Within DFT-HSE06, the Hf2IrSi2(100) surface (No. 127) (6.2 Å film) is found to have a work function Φ of 4.17 eV.
Within DFT-HSE06, neutral P on the As site (site 2 of 3) in Al2As3In4P3 (No. 146) (24-atom cell, from the pure elements) (remark: doubtful: it includes the strain energy of another functional's geometry) is found to have an E_f of -0.02 eV.
MnSe4Sn (No. 10) was studied in TASK, where its magnetic moment equals 0.50 μ_B/atom.
Nb-site Ni in Nb3S4 (No. 176) (1 in 12) was studied in r²SCAN+rVV10, where its density of electronic states g(E) within roughly 0.4 eV on either side of the Fermi level equals 0.400 states/eV per atom.
Within MACE-MPA-0+D3(BJ) (machine-learned potential), ordered Hf0.5Zr0.5STe (No. 10) (remark: without LO-TO splitting) is found to have a top zone-centre optical mode of 278 cm-1.
Within DFT-r2SCAN, Hf5Sn3 (No. 193) is found to have a density of electronic states g(E) within roughly 0.4 eV on either side of the Fermi level of 0.547 states/eV per atom.
A two-dimensional crystal of Se4TeV (No. 12) (4 layers) was studied in HSEsol, where its maximum atom-resolved spin moment equals 1.747 Bohr magnetons.
Pd substituting for Pb in PbO2 (Pnma) (1 in 8) was studied in DFT-PBEsol (remark: doubtful: the average over energy may be far from the value at the Fermi level itself, and can even change the other way), where its density of electronic states g(E) within roughly 0.4 eV on either side of the Fermi level equals 0.321 states/eV per atom.
Within optB88-vdW, the ordered Ta0.5Nb1.5CN(11-20) surface (No. 187) (7.5 Å film) (remark: doubtful: it includes the strain energy of another functional's geometry) is found to have a surface energy σ of 3.25 J m⁻².
Within DFT-r2SCAN, the CoCu3Sc4(110) surface (No. 123) (4.5 Å film) is found to have a density of electronic states g(E) within roughly 0.2 eV on either side of the Fermi level of 0.863 states/eV per atom, a spin polarisation in the vicinity of the Fermi level of -18.01 % and a maximum atom-resolved spin moment of 1.172 Bohr magnetons.
Within DFT-PBEsol, Ba2HfSe4 (No. 139) is found to have a theoretical minimum vertical band gap of 0.510 eV.
Within DD-r²SCANH, KCaAs (P4/nmm) is found to have a theoretical largest energy gap near the Fermi level of 2.617 eV and a theoretical ε(lowest unoccupied) − ε(highest occupied) of 2.617 eV.
A thin film exposing the (100) face of CaCo2Si2 (about 10 Å thick, with Pd for the outermost Co) was studied in DFT-PBEsol, where its density of electronic states g(E) within roughly 0.2 eV on either side of the Fermi level equals 0.620 states/eV per atom.
Within PET-OMat-S (machine-learned potential), N-site As (site 2 of 5) in AlN (No. 160) (1 in 35) is found to have an energy of substitution of 5.19 eV.
Ca-site Sc in CaGe3S4 (No. 6) (1 in 4) was studied in rVV10, where its lattice parameter a equals 4.027 Å, its unit-cell parameter b equals 3.892 Å, its cell parameter along the c axis equals 11.22 Å, its mean distance between the dopant and its 6 nearest neighbours equals 2.669 Å and its relative change in mean atomic volume equals -1.956 %.
the Al4IrRh(010) surface (No. 12) (7.1 Å film) was studied in DFT-HSE06 (remark: doubtful: it includes the strain energy of another functional's geometry), where its surface energy σ equals 2.32 J m⁻².